Calculated properties

MoIr (space group P4/mmm, #123), compare: structure | BEEF-vdW against the same structure relaxed again | energy in BEEF-vdW above the lower structure in its try's report: 28 meV per atom